Simulation summary

## PNO$_{2}$F$_{6}$ (C2/m, no. 12)
SevenNet-0+D3(BJ) (machine-learned potential) results
formation enthalpy: -1.82 eV per atom

## Ra$_{2}$LaOsO$_{6}$ (Fm$\bar{3}$m, no. 225)
r2SCAN+rVV10 results
remark: not the ground state
formation enthalpy: -2.69 eV per atom

## TaMoN (P4/nmm)
GGA-PBEsol results
formation enthalpy: -0.89 eV per atom

## HfZrMo$_{4}$ (F$\bar{4}$3m, no. 216)
GGA-PBEsol results
formation enthalpy: -0.15 eV per atom

## Hf$_{2}$V$_{3}$NbN$_{6}$ (P$\bar{6}$m2, no. 187)
GGA-PBEsol results
formation enthalpy: -1.34 eV per atom

## HfTiTe6 (Pm)
rVV10 results
formation enthalpy: -0.50 eV per atom

## MnPd$_{2}$Cu (Fm$\bar{3}$m, no. 225)
r2SCAN+rVV10 results
formation enthalpy: -0.36 eV per atom

## VMoNi$_{10}$ (P$\bar{1}$, no. 2)
MACE-MPA-0 (machine-learned potential) results
formation enthalpy: -0.10 eV per atom

## Cd3Zn2Se2Te3 (Imm2)
PET-OMat-S (machine-learned potential) results
formation enthalpy: -0.52 eV per atom

## YAlO$_{3}$ (P2$_{1}$/m, no. 11)
LDA results
formation enthalpy: -3.64 eV per atom
expt.: YAlO3 (perovskite, Pnma): formation enthalpy = -1813.4 kJ/mol (298 K)

## MnReRh$_{4}$Al$_{6}$ (I4/mmm, no. 139)
rMS-RPBEl results
formation enthalpy: -0.85 eV per atom

## ScNbAl4 (F-43m)
MACE-MPA-0 (machine-learned potential) results
formation enthalpy: -0.40 eV per atom

## BaMgPt2Zn (I-4m2)
HSE06 results
formation enthalpy: -0.78 eV per atom

## Zn$_{3}$Te$_{2}$Cl$_{2}$ (I2$_{1}$3, no. 199)
r²SCAN results
formation enthalpy: -0.76 eV per atom

## ScNiSn (F$\bar{4}$3m, no. 216)
GGA-PBEsol results
formation enthalpy: -0.66 eV per atom

## TaW3Mo4 (Pmmm)
GGA-PBEsol results
formation enthalpy: -0.08 eV per atom

## PtCu$_{2}$Ga (P4/mmm, no. 123)
MACE-MPA-0 (machine-learned potential) results
formation enthalpy: -0.33 eV per atom

## PtCu$_{5}$ (P$\bar{6}$2m, no. 189)
optB88-vdW results
remark: doubtful: it includes the strain energy of another functional's geometry
formation enthalpy: -0.05 eV per atom

## SrBa$_{2}$Zn$_{2}$Ga$_{2}$ (R$\bar{3}$m, no. 166)
AM05 results
remark: doubtful: it includes the strain energy of another functional's geometry
formation enthalpy: -0.27 eV per atom

## WO$_{3}$ (P$\bar{4}$2$_{1}$m, no. 113)
HSE06 results
formation enthalpy: -2.12 eV per atom
expt.: WO3 (yellow, P21/c): formation enthalpy = -840 kJ/mol (298 K)

## Fr2TlInI3Br (Pm)
GGA-PBEsol results
formation enthalpy: -1.15 eV per atom

## chalcopyrite AgTlSe$_{2}$
HSE06 results
formation enthalpy: -0.28 eV per atom

## chalcopyrite CuGaSe$_{2}$
LDA results
formation enthalpy: -0.45 eV per atom
expt.: formation enthalpy = -316.6 kJ/mol

## Lu$_{3}$GaSiGe$_{3}$O$_{14}$ (C2/m, no. 12)
GGA-PBEsol results
formation enthalpy: -2.57 eV per atom